crystal, symmetry, system, method, remark, result
Al5TiZn2, C2/m, ε_biax = +1% in the (010) plane, r2SCAN meta-GGA, -, cell length a 17.10 angstrom; lattice parameter b 3.845 angstrom; c lattice constant 3.934 angstrom; theoretical density 4.051 g/cm³; mean nearest-neighbor separation 2.650 angstrom; shortest Al–X distance (X in the first shell) 2.574 angstrom
Cd2MgSe5Sn2, R-3m, -, r2SCAN meta-GGA, -, compression modulus 62 GPa
Ga8P7Sb, I-42m, ε_biax = +1.6% in the (001) plane, r2SCANh, -, calculated energy band gap 1.84 eV
Al6CoNi2Rh3, Pm, -, MACE-MPA-0 (machine-learned potential), -, G_Hill 87.89 GPa; Hill-averaged Young's modulus 227.9 GPa; VRH Poisson's ratio 0.296; longitudinal sound velocity v_l (polycrystalline) 6.585 km s⁻¹; S-wave velocity of the polycrystalline material 3.542 km s⁻¹; θ_D from the mean sound velocity 503.6 K
Ti3Cr2C2N3, I4mm, at 4 GPa, DFT (PBEsol), -, volume change -1.563 %
Bi3In3Pd, I4mm, -, HSE06 hybrid DFT, -, calculated energy band gap 0.00 eV
CrRh2, I4/mmm, -, r2SCAN+rVV10, -, density of states N(E) averaged over approximately E_F ± 0.2 eV 0.953 states/eV per atom; average Fermi velocity 4.552 10⁵ m/s
CdCu2In2Se5, Cm, -, MACE-MPA-0+D3(BJ) (machine-learned potential), -, formation energy from the elements -0.43 eV/atom
Hf8Mo, I4/mmm, -, SevenNet-l3i5 (machine-learned potential), -, formation energy from the elements 0.03 eV/atom
Al4NbNi3Ru2, P4mm, -, r2SCAN+rVV10, -, density of states N(E) averaged over approximately E_F ± 0.2 eV 0.543 states/eV per atom
MnNiSSe, Pmm2, -, r2SCAN+rVV10, -, density of states N(E) averaged over approximately E_F ± 0.2 eV 0.472 states/eV per atom; average Fermi velocity 3.447 10⁵ m/s
Al2Co2PtTi, Amm2, lattice parameters set to TiCo2NiAl2 values, DFT-LDA, -, magnetization M 0.00 μB per atom
Mo5Ru, C2/m, -, HSE12s, -, calculated energy band gap 0.00 eV
cubic perovskite TlMnCl3, Pm-3m, -, SCAN, -, magnetization M 0.00 μB per atom
AuCaMg3, I4mm, -, DFT (PBEsol), -, density of states N(E) averaged over approximately E_F ± 0.2 eV 0.573 states/eV per atom
scheelite-type NaO4I, I41/a, -1% biaxial strain in the (001) plane, r2SCAN meta-GGA, -, calculated minimum direct energy gap 2.489 eV
AgCo4Ir, P3m1, -, HSE06 hybrid DFT, -, magnetization M 1.44 μB per atom
TaO2 (tantalum(IV) oxide), P21/c, -, HSE06 hybrid DFT, doubtful: it includes the strain energy of another functional's geometry, total energy with respect to the rutile-type structure -63.39 meV per atom
CSi4Sn, Imm2, ε_biax = -2.4% in the (001) plane, r2SCAN meta-GGA, -, density of states N(E) averaged over approximately E_F ± 0.2 eV 0.201 states/eV per atom; energy relative to the unstrained structure 11.24 meV per atom; mean biaxial stress (tension positive) -3.697 GPa
MgCd3O4, Cmmm, Imma order, PBEsol+D3(BJ), doubtful: it includes the strain energy of another functional's geometry, energy relative to the ordered Cmmm structure -0.004 meV per atom
CCoPdY2, P4/mmm, ε_biax = +2% in the (001) plane, BEEF-vdW, -, atomic volume 18.6 Å³/atom
AuF6GaNa2, C2/m, ε_biax = -0.5% in the (100) plane, PET-OMAD-S (machine-learned potential), -, atomic volume 14.4 Å³/atom
CuMoP2Se6, C2, -, vdW-DF, -, maximum site-projected spin moment 2.437 μ_B
Ba2CaTaO6, C2/m, +1% biaxial strain in the (001) plane, r2SCAN meta-GGA, -, calculated energy band gap 0.00 eV